Computed values

Calculations on a Zn atom (bonded to 4 O; 3.81 Å from the defect) at an O vacancy holding one H (charge -1; as H on metal; the missing O was bonded to 1 Ga and 2 Zn; nearest metals Ga at 1.8 Å, Zn at 2.1 Å, In at 2.5 Å, Zn at 3.0 Å and Zn at 3.4 Å) in amorphous InGaZnO4 with LAK on r2SCAN geometries (remark: such values missed their lab check; a learned potential made the glass; metals trap two of the electrons, and in HSE06 such forms are almost never as stable as charge +1; includes a lasting rearrangement of the glass) yield a ⁶⁷Zn quadrupole coupling constant (C_Q) of -16.6 MHz.